| formula | space group | system | functional | remark | result |
|---|---|---|---|---|---|
| zincblende GeSi | - | La_Ge, ordered model, charge -1, La relaxed off the site, like an interstitial beside a vacancy, no free-carrier scattering, 1e20 defects/cm³, 300 K, relaxation-time approximation | PBEsol (partly with r2SCAN force constants) + T-matrix and Boltzmann transport | the same calculation in r2SCAN missed its lab check on dopants that give free carriers; from a small supercell, whose images affect the defect strongly; the real, disordered material conducts heat much less well; rough, as an atom is too loosely held to be harmonic | frequency below which phonons contribute 50% of κL 1.1 THz; phonon MFP Λ at κ_cum/κL = 50% 280 nm |
| antipolar orthorhombic (Pbca) Hf0.5Zr0.5O2 | - | clamped to the polar phase's (111) plane at -1% biaxial strain, in its own lowest orientation, one quasi-random Hf16Zr16O64 cell | HSE06 on r2SCAN+rVV10 geometries | not checked against measurements | highest occupied state relative to that of the polar Pca2_1 film (anion alignment) -0.13 eV; conduction-band offset relative to the polar Pca21 film (anion-aligned) -0.16 eV |
| reaction Mo((CH3)3CN)(N(CH3)2)2* → Mo((CH3)3CN)(N(CH3)2)* + N(CH3)2* on Si-terminated tetragonal MoSi2(112) | - | - | r2SCAN+rVV10//rev-vdW-DF2 | this method puts whole depositions too far uphill | reaction energy at infinite separation of the adsorbed species -0.76 eV |
| gallium zinc oxide (amorphous, 1 Ga per 2 Zn) | - | O atom (bonded to 1 Ga and 2 Zn; to 1 Ga and 3 Zn without the defect; 3.16 Å from the defect) at interstitial H (charge -1; as a hydroxyl; nearest metals Ga at 2.3 Å, Zn at 2.3 Å, Zn at 2.4 Å, Zn at 2.6 Å and Zn at 2.7 Å) | LAK on r2SCAN geometries | such values missed their lab check; a learned potential made the glass; metals trap two of the electrons, and in HSE06 such forms are almost never as stable as charge +1; includes a lasting rearrangement of the glass | ¹⁷O quadrupole coupling constant (C_Q) 5.05 MHz |
| gas-phase oxidative addition MoCp2 + NH3 → MoH(NH2)Cp2 | - | - | PW6B95-D3(BJ)//ωB97X-D3(BJ) | the same calculation in ωB97M-V missed its lab check on transition metals' reaction enthalpies | H(products) − H(reactants) at 298 K -40.1 kJ/mol |
| gas-phase dissociation SiCpCl3⁻ → SiCpCl2⁻ + Cl | - | - | ωB97M-V//ωB97X-D3(BJ) | not checked against measurements | dissociation energy (T = 0 K) 2.48 eV |
| gas-phase reaction TiCp(NMe2)3 + NH3 → TiCp(NH2)(NMe2)2 + HNMe2 | - | - | transition-state theory on CCSD(T)//PBE0-D3(BJ) | not checked against measurements; the barrier from the reactants' complex may be much higher | log10 k_eff (s⁻¹) per molecule at 100 Pa co-reactant pressure and 200 °C -6.9; log10 k_eff (s⁻¹) per molecule at 100 Pa co-reactant pressure and 300 °C -5.4; log10 k_eff (s⁻¹) per molecule at 100 Pa co-reactant pressure and 400 °C -4.4 |
| Cu native-oxide surrogate, Cu2O(100) with 5.6 bridging OH per square nanometer | - | MoOCl4 adsorbed, 10 Pa gas pressure, 1.43 nm² cell | transition-state theory on optB88-vdW//r2SCAN+rVV10 | not checked against measurements; an electron probably moves on adsorption | log10(θ) at adsorption-desorption equilibrium for the intact molecule, 250 °C, reactions ignored 0.0 |
| wet-etch step in which aqueous F⁻ breaks the Si-Cl bond of Si(SiH3)3-Cl (a model cluster for silicon previously etched with a halogen) | - | 4 extra explicit H2O, [etchant] = 1 M, associative pathway | ωB97M-V/SMD//B3LYP-D4 | this method missed its lab check | Gibbs free energy of the reactant complex relative to the separated reactants at 25 °C 24.5 kJ/mol; ΔG(separated reactants → intermediate adduct) at 25 °C -28.0 kJ/mol; G(product complex) − G(separated reactants) at 25 °C -37.0 kJ/mol |
| single gas-phase pair of neutral K and Zn atoms | - | lowest state found, E(AB) − E(A) − E(B) | scalar-relativistic Hartree-Fock | not checked against measurements | interaction energy ΔE_int at 0.5 Å 1092.1 eV; interaction energy ΔE_int at 0.6 Å 580.6 eV; interaction energy ΔE_int at 0.7 Å 329.3 eV; interaction energy ΔE_int at 0.8 Å 202.0 eV; interaction energy ΔE_int at 0.9 Å 131.5 eV; interaction energy ΔE_int at 1 Å 88.58 eV |
| OH-terminated amorphous SiO2 (4.1 OH nm⁻²) | - | reaction toluidine → C7H8N* + H* (by N-H scission, opening one of the surface's Si-O bonds; toluidine = p-toluidine), 10 Pa gas pressure, 1.45 nm² cell | transition-state theory on ωB97M-V//r2SCAN+rVV10 | r2SCAN+rVV10 missed its lab check on sticking probabilities; one patch of a glass that a learned potential made; the slab has a lower form; with estimated vibrations | common logarithm of the forward reaction rate coefficient (per second, from the adsorbed state) at 250 °C -1.6 |
| OH-terminated amorphous TiO2 (4.1 OH nm⁻²) | - | reaction [C4H9S]* + Ru(EtCp)2 → EtCp* + [C4H9S]Ru(EtCp) (Ru(EtCp)2 = bis(ethylcyclopentadienyl)ruthenium) at a full inhibitor layer of butanethiol (bound by BuSH + OH* → C4H9S* + H2O; 2.7 per nm²), less one molecule per cell,, 10 Pa gas pressure, 1.46 nm² cell | transition-state theory on r2SCAN+rVV10 | not checked against measurements; a higher saddle may lie on the way; from a constrained structure, not a true saddle; one patch of a glass that a learned potential made; the constraint may raise the top; the products lie above the transition state; with estimated vibrations | lg(r_net / s⁻¹) per site, competing pathways excluded, T = 150 °C -17.2; lg(r_net / s⁻¹) per site, competing pathways excluded, T = 250 °C -14.2; lg(r_net / s⁻¹) per site, competing pathways excluded, T = 350 °C -12.2 |
| the reaction Ru(chd)* + O* → Ru* + cyclo[CH(O)CH2CH2CHCHCH]* on Ru(0001) | - | chd: 1,3-cyclohexadiene | rev-vdW-DF2 | - | Ru–C distance in the transition state, breaking bond 3.98 Å; transition-state C–O distance for the bond being formed 1.93 Å; absolute value of the transition-state imaginary frequency, frozen slab 358 cm⁻¹; total net Bader charge of the adsorbed species in the TS geometry -0.94 e; ΔZPE‡ (forward) -0.12 eV |
| indium zinc oxide (amorphous, 1 In per 2 Zn) | - | O atom (bonded to 3 In and 1 Zn; 2.97 Å from the defect) at an O vacancy (charge +2; the missing O was bonded to 3 In and 2 Zn; nearest metals Zn at 2.2 Å, In at 2.4 Å, In at 2.4 Å, Zn at 2.4 Å and In at 2.6 Å) | DFT-r2SCAN | such values missed their lab check; a learned potential made the glass | ¹⁷O quadrupole coupling constant (C_Q) 1.49 MHz; quadrupolar asymmetry parameter ηQ 0.14 |
| reaction Ir(acac)(CO)2(g) + 1/2 SiH4(g) → Ir(s) + 1/2 SiH3OC(CH3)(CHC(CH3)(O))(g) + 2 CHCOH(g) + 1/2 CO2(g) | - | acac: acetylacetonate | RPBE//rev-vdW-DF2 | this method missed its lab check, putting depositions too far uphill | reaction energy from total electronic energies 5.02 eV; thermodynamic driving force as ΔG of reaction at 200 °C, each gas at 1 bar 3.65 eV; thermodynamic driving force as ΔG of reaction at 300 °C, each gas at 1 bar 3.39 eV; thermodynamic driving force as ΔG of reaction at 400 °C, each gas at 1 bar 3.12 eV |
| amorphous Si3N4 with 4.3 NH2 and 4.3 NH per nm² | - | reaction [CH3O3S]* + Hf(NMe2)4 → NMe2* + [CH3O3S]Hf(NMe2)3 (Hf(NMe2)4 = tetrakis(dimethylamido)hafnium) at a full inhibitor layer of methanesulfonic acid (bound by MeSO3H + NH2* → CH3SO3* + NH3; 3.4 per nm²), 1.16 nm² cell | rev-vdW-DF2//r2SCAN+rVV10 | not checked against measurements; a higher saddle may lie on the way; an unconfirmed saddle; its edge-sharing tetrahedra may be unusually reactive; one patch of a glass that a learned potential made; the slab has a lower form | apparent activation energy relative to the separated reactants 2.98 eV; Ea from the adsorbed state 3.68 eV |
| the gas-phase dissociative ionization e⁻ + PF2Br → PF2⁺ + Br + 2 e⁻ | - | - | CCSD(T)//ωB97X-D3(BJ) | not checked against measurements | 0 K thermochemical limit for the reaction 11.75 eV |
| Ni_6 cluster adsorbed on Cu(111) | - | lowest-energy structure found, unreacted with the surface | RPBE | the same calculation in r2SCAN+rVV10 missed its lab check | cluster binding energy per atom vs. separated adatoms on the surface (positive = bound) 0.70 eV; E_detach (one atom to an isolated adatom) 1.04 eV; formation energy per atom relative to the bulk metal 0.85 eV; per-atom atomisation energy of the adsorbed cluster into gas-phase atoms, leaving the clean slab 3.28 eV; fragmentation energy, N → 4 + 2 atoms, both fragments adsorbed 1.44 eV; fragmentation energy, N → 3 + 3 atoms, both fragments adsorbed 1.22 eV |
| galena (PbS) | Fm-3m | Sn on Pb's site | r2SCAN+rVV10 | - | Bader charge of the Sn atom in charge state +2 1.66 e; Bader charge of the Sn atom in charge state 0 1.08 e |
| Pt–O bond scission of PtO* to Pt* + O* over Pt(111) | - | - | r2SCAN+rVV10//rev-vdW-DF2 | the same calculation in rev-vdW-DF2 missed its lab check; the barrier may be far too high, as the path may not begin at the reactant's lowest pose | Ea from the adsorbed reactant 0.64 eV |
| dissociation of adsorbed SiCl2I into SiCl2* and I* on Si-terminated CoSi2(111) | - | - | harmonic transition-state theory on optB88-vdW//rev-vdW-DF2 | the same calculation in rev-vdW-DF2 missed its lab check on barriers | log10 of the forward rate coefficient in s⁻¹ at 200 °C 11.4; log10 of the forward rate coefficient in s⁻¹ at 300 °C 11.5; log10 of the forward rate coefficient in s⁻¹ at 400 °C 11.7; log10 of the reverse reaction rate per site in s⁻¹ at unit coverages and 300 °C 8.5 |
| a-InGaZnO4 (low density, 5.24 g/cc) | - | Ga atom (neighbours O at 1.85, 1.86, 1.86 and 1.94 Å; nearest metal Ga at 3.03 Å; 6.12 Å from the defect) at an O vacancy holding one H (charge 0; as H on metal; the missing O was bonded to 2 Ga and 1 Zn; nearest metals Ga at 1.7 Å, Ga at 1.8 Å, Zn at 3.1 Å, Zn at 3.4 Å and In at 3.8 Å) | LAK on r2SCAN geometries | not checked against measurements; a learned potential made the glass; the isotropic part lacks core polarization; this form is never the stable one in HSE06 | isotropic hyperfine parameter for ⁶⁹Ga 36.4 MHz; principal value of A(⁶⁹Ga) with the smallest magnitude 34.1 MHz; principal ⁶⁹Ga hyperfine coupling constant of intermediate magnitude 34.3 MHz; largest-magnitude ⁶⁹Ga A-tensor principal component 40.8 MHz |
| bare NiSi (010) substrate (Pnma axes, b < a, c) | - | C atom (bonded to 3 H and Si) of intact adsorbed SiMeCl3, adsorbate coverage of 0.89 per nm² | PBEsol ΔSCF on r2SCAN+rVV10 geometries | its lab check passed, but had no case like this; the thin slab distorts; the surface is metastable, as it has a lower form; at best metastable, as a reacted form is lower | C 1s binding energy (referenced to the Fermi level, calibrated to one measured line) 284.41 eV |
| baddeleyite-type HfO2 | - | La_Hf, spin state with total moment 1 μB for defect charge 0 and 0 μB for defect charge -1 | DD-r2SCAN | such values missed their lab check | ħΩ (charge 0, 0/-1 configuration coordinate) 26 meV; E_rel (q = -1, from the q = 0 geometry) 1.63 eV; Huang–Rhys factor for lattice relaxation after the charge-state change 0 → -1, evaluated in charge state -1 51; ħΩ (charge -1, 0/-1 configuration coordinate) 28 meV; photoluminescence linewidth at 0 K for recombination of a conduction-band electron with the defect in charge state 0 0.62 eV |